First-principles data

intermetallic RhIr2Pt2 in I4/mmm
functional: DFT-r2SCAN
net magnetic moment: 0.2 μB/atom

GaSb doped to 10^19.56 cm⁻³ with zinc, grown at 700 °C in 10^−1 bar of hydrogen with the anion chemical potential a fraction 0.75 of the way from the anion-poor to the anion-rich limit, and subsequently annealed at 400 °C
functional: VASP (PBEsol with hybrid band edges)
remark: in holes, at the solubility limit
log10 of the doping limit per cm³: 20.41

Cs2RbBiF6 (cesium rubidium bismuth fluoride) in P21/c, element: F, temperature: 800, vacancies: 0
functional: PET-MAD corrected by r2SCAN, by classical dynamics
remark: an upper limit
log10 of F's tracer diffusion coefficient (or its upper limit) at 800 K in the perfect crystal, in dynamics under a potential corrected by DFT: -7.33 cm²/s
log ionic conductivity of F (or its upper limit) at 800 K in the perfect crystal: -2.58 log₁₀ of S/cm

YAuSi (yttrium gold silicide) in P63/mmc
functional: DFT-r2SCAN
density: 8.40 g/cm³
energy above competing phases: -29 meV/atom
cohesive energy: 4.99 eV/atom
states at Fermi level: 0.44 per eV per atom

HS–Si–S–Si–OH surface dimer
functional: DFT-PBE
strain and crowding energy: 0.49 eV per dimer
ionisation energy: 5.16 eV

Al2O3: α-Al2O3 with 1 Mg and 2 H added, and 1 Al removed, in charge state +1, structure 8d55ca
functional: our DFT code (PBEsol)
energy from the start: -1.01 eV

Ca2PN3 in Cmce
functional: r2SCAN+U ΔSCF, scaled to measurement
estimated energy of Eu²⁺'s lowest 4f-5d absorption: 1.80 eV

RbZnScF6 (rubidium zinc scandium fluoride) in F-43m
functional: DFT-HSE06
computed least direct gap: 9.05 eV

hole in rutile SnO2 under strains of +2% and −1%
functional: HSE with exact exchange tuned to Koopmans' condition for each design
self-trapping energy: 0.295 eV
hopping barrier: 0.374 eV
optical depth: 1.70 eV
energy left once the hole has gone: 0.000 eV

LuRu2P2 (lutetium ruthenium phosphide) in I4/mmm, (001)-oriented surface
functional: RPBE
remark: on (001), nearest to P
energy of N2's fragments side by side in RPBE: 0.23 eV

Rh in Fm-3m
functional: DFT-PBE
net magnetic moment: 0.0 μB/atom

Li6Al2GeO8 in P-1
functional: DFT-r2SCAN
density: 2.88 g/cm³
energy above competing phases: 43 meV/atom
cohesive energy: 5.02 eV/atom

ZnHfF6 (zinc hafnium fluoride) in R-3
functional: DFT-HSE06
computed band gap: 8.7 eV

B1 LaS
functional: DFT-r2SCAN
density: 5.56 g/cm³
cohesive energy: 5.88 eV/atom
states at Fermi level: 0.59 per eV per atom
observed: density 5.61 g/cm³ (x-ray), cohesive energy 281.16 kcal/mol

Ca6AlSbO2 in Fm-3m, (100) surface
functional: DFT-r2SCAN
surface energy: 0.9 J/m2

NbRh3B (niobium rhodium boride) in Pm-3m
functional: DFT-r2SCAN
volume: 14 Å³/atom

Na3YCl6 (sodium yttrium chloride) in Fddd
functional: r2SCAN+rVV10
computed least direct gap: 5.48 eV

NaGa2F7 (sodium gallium fluoride) in P1
functional: DFT-r2SCAN
density: 3.77 g/cm³
cohesive energy: 4.20 eV/atom

Sm3Cu4Ge4 in Immm
functional: DFT-r2SCAN
remark: 4f moments left out
net magnetic moment: 0.0 μB/atom

Au deposited on strained Pd(100) (ε = +2%) at 375 K with a flux of 2 ML/s
functional: VASP (PBE)
terrace barrier: 0.644 eV
descent barrier: 0.518 eV
log10 of the islands per cm²: 12.93
seed left bare at 1 ML: 5.51 %
atoms swapped into the seed: 0.4 %

AlIn3As4 on Ga4AsSb3 at −0.5% strain, cation first
functional: DFT-PBEsol
size of the barrier's strain: 0.251 %

Nb5TiB6S6 in P31m
functional: DFT-r2SCAN
formation energy: -1.1 eV/atom

YZrSb (yttrium zirconium antimonide) in I4/mmm, (001)-oriented surface
functional: PET-MAD
transition-state energy for splitting N2 by a learned potential, which relaxed the structures: 2.94 eV
adsorption energy of whole N2 by a learned potential, which relaxed the structures: -0.42 eV
energy of N2's fragments side by side by a learned potential, which relaxed the structures: 1.31 eV

Cs3As2I9 in P-3m1
functional: r2SCAN+rVV10
formation energy: -0.9 eV/atom